Simulation summary

| Compound | Case | Method | Remark | Result |
|---|---|---|---|---|
| Σ99 (557)[1-10] symmetric tilt grain boundary in fcc Ir | - | PBEsol+SOC + Landauer transport | the same calculation in r2SCAN missed its lab check; a lower structure may exist; may not be converged | specific resistance 0.594 fΩ m²; mean electron reflection probability 52.3 %; Landauer conductance per area 0.8809 ×10¹⁵ S/m² |
| Ti substituting for Si at the asymmetric 82° grain boundary (-1 3 -2)/(-1 0 1) in C54 TiSi2 | lowest arrangement found, 4.97 antisite atoms per nm², with a the shortest axis and c the longest | PBEsol + Landauer transport | the same calculation in r2SCAN missed its lab check on pure metals' clean boundaries; a lower structure may exist; without spin, though a magnetic state lies lower | specific resistance 2.27 fΩ m²; mean electron reflection probability (incident from the (-1 3 -2) grain) 58.6 %; mean electron reflection probability (incident from the (-1 0 1) grain) 59.6 %; Landauer conductance per area 0.2605 ×10¹⁵ S/m² |
| asymmetric 25.3° tilt grain boundary about [0001], (1 -1 0 0)/(7 -4 -3 0) in hcp Ru | - | LAK + Landauer transport | the same calculation in r2SCAN missed its lab check | specific resistance 0.857 fΩ m²; mean electron reflection probability (incident from the (1 -1 0 0) grain) 54.2 %; mean electron reflection probability (incident from the (7 -4 -3 0) grain) 56.4 %; Landauer conductance per area 0.6450 ×10¹⁵ S/m² |
| Σ43 (335)[1-10] symmetric tilt grain boundary in CsCl-type RhAl | - | PBEsol + Landauer transport | the same calculation in r2SCAN missed its lab check on pure metals' clean boundaries | specific resistance 2.60 fΩ m²; mean electron reflection probability 52.9 %; Landauer conductance per area 0.2035 ×10¹⁵ S/m² |
| Rh(fcc)/Ta(bcc, 4 ML)/Rh(fcc) stack in the (111)/(110)/(111) orientation | listed from the bottom up, matched at 11:9:11 surface cells, strained by up to 0.4%, each crystal's close-packed rows turned from the last one's by 5° then 5°, the two leads aligned | PBEsol + Landauer transport | the same calculation in r2SCAN missed its lab check on sharp joins of pure metals; an idealized interface | specific resistance 1.41 fΩ m²; mean electron reflection probability 75.6 %; Landauer conductance per area 0.5350 ×10¹⁵ S/m² |
| hcp Ru(0001) / 15 atomic planes of Ta-terminated rock-salt TaN(111) / hcp Ru(0001) junction | listed from the bottom up, matched at 4:3:4 surface cells, strained by up to 0.3%, each crystal's close-packed rows turned from the last one's by 30° then 30° | LAK + Landauer transport | the same calculation in r2SCAN missed its lab check on sharp joins of pure metals; an idealized interface; a lower structure may exist | specific resistance 2.26 fΩ m²; mean electron reflection probability 79.1 %; Landauer conductance per area 0.3495 ×10¹⁵ S/m² |
| bcc Mo(110) / 7.1 C atoms per nm² / bcc W(110) junction | listed from the bottom up, strained by up to 0.3%, close-packed rows parallel | LAK + Landauer transport | the same calculation in r2SCAN missed its lab check on sharp joins of pure metals; an idealized interface; a lower structure may exist | specific resistance 1.16 fΩ m²; mean electron reflection probability (incident from the lower Mo) 61.3 %; mean electron reflection probability (incident from the upper W) 38.5 %; Landauer conductance per area 0.4307 ×10¹⁵ S/m² |
| Σ61 (954)[-111] symmetric tilt grain boundary in bcc W | - | PBEsol+SOC + Landauer transport | the same calculation in r2SCAN missed its lab check | specific resistance 1.29 fΩ m²; mean electron reflection probability 50.2 %; Landauer conductance per area 0.3891 ×10¹⁵ S/m² |
| Ir(fcc)/Mo(bcc, 4 ML)/Ir(fcc) stack in the (111)/(110)/(111) orientation | listed from the bottom up, matched at 15:14:15 surface cells, strained by up to 1.4%, each crystal's close-packed rows turned from the last one's by 11° then 11°, the two leads aligned | PBEsol + Landauer transport | the same calculation in r2SCAN missed its lab check on sharp joins of pure metals; an idealized interface | specific resistance 1.57 fΩ m²; mean electron reflection probability 75.0 %; Landauer conductance per area 0.4774 ×10¹⁵ S/m² |
| fcc Cu(111) / Si-terminated fluorite CoSi2(111) junction | listed from the bottom up, matched at 7:3 surface cells, strained by up to 1.4%, each crystal's close-packed rows turned from the last one's by 11° | PBEsol + Landauer transport | the same calculation in r2SCAN missed its lab check on sharp joins of pure metals; an idealized interface | specific resistance 1.68 fΩ m²; mean electron reflection probability (incident from the lower Cu) 67.3 %; mean electron reflection probability (incident from the upper CoSi2) 55.8 %; Landauer conductance per area 0.3657 ×10¹⁵ S/m² |
| fcc Cu(111) / 6 atomic planes of Ta-terminated anti-CdI2-type Ta2N(0001) / fcc Cu(111) junction | listed from the bottom up, matched at 13:9:13 surface cells, strained by up to 0.8%, each crystal's close-packed rows turned from the last one's by 14° then 14°, the two leads aligned | LAK + Landauer transport | the same calculation in r2SCAN missed its lab check on sharp joins of pure metals; an idealized interface | specific resistance 1.87 fΩ m²; mean electron reflection probability 67.6 %; Landauer conductance per area 0.3615 ×10¹⁵ S/m² |
| fcc-Ir(111)/C49-ZrSi₂(001) interface | listed from the bottom up, matched at 17:4 surface cells, strained by up to 1.6%, each crystal's close-packed rows turned from the last one's by 11° | PBEsol + Landauer transport | the same calculation in r2SCAN missed its lab check on sharp joins of pure metals; an idealized interface; may not be converged | specific resistance 3.47 fΩ m²; mean electron reflection probability (incident from the lower Ir) 89.6 %; mean electron reflection probability (incident from the upper ZrSi2) 47.7 %; Landauer conductance per area 0.1980 ×10¹⁵ S/m² |
| the CsCl-type RuAl(110) / 14.3 O atoms per nm² / CsCl-type RuAl(110) junction | listed from the bottom up, close-packed rows parallel | LDA + Landauer transport | the same calculation in r2SCAN missed its lab check on sharp joins of pure metals; an idealized interface; its magnetic state is unsure; a lower structure may exist | specific resistance 6.06 fΩ m²; mean electron reflection probability 89.2 %; Landauer conductance per area 0.1473 ×10¹⁵ S/m² |
| hcp Ru(0001) / C11b WSi2(110) junction | listed from the bottom up, matched at 3:1 surface cells, strained by up to 2%, close-packed rows parallel | LAK + Landauer transport | the same calculation in r2SCAN missed its lab check on sharp joins of pure metals; an idealized interface; sensitive to the cell, as the crystal has few channels | specific resistance 13.3 fΩ m²; mean electron reflection probability (incident from the lower Ru) 96.7 %; mean electron reflection probability (incident from the upper WSi2) 55.8 %; Landauer conductance per area 0.05728 ×10¹⁵ S/m² |
| L12 Al3Sc(111) / about 5 Å of melt-quenched TaN / L12 Al3Sc(111) junction | the lowest in energy of 3 small samples, listed from the bottom up, close-packed rows parallel, the two leads aligned | PBEsol + Landauer transport | the same calculation in r2SCAN missed its lab check on sharp joins of pure metals; a learned potential made the glass; the film has reacted with the leads | specific resistance 3.51 fΩ m²; mean electron reflection probability 65.5 %; Landauer conductance per area 0.1867 ×10¹⁵ S/m² |
| bcc Mo(110) / 3 atomic planes of Ta-terminated rock-salt TaN(111) / CsCl-type NiAl(110) junction | listed from the bottom up, matched at 6:5:4 surface cells, strained by up to 3.6%, each crystal's close-packed rows turned from the last one's by 19° then 25° | r2SCAN + Landauer transport | this method missed its lab check on sharp joins of pure metals; an idealized interface | specific resistance 2.08 fΩ m²; mean electron reflection probability (incident from the lower Mo) 70.1 %; mean electron reflection probability (incident from the upper NiAl) 68.5 %; Landauer conductance per area 0.3339 ×10¹⁵ S/m² |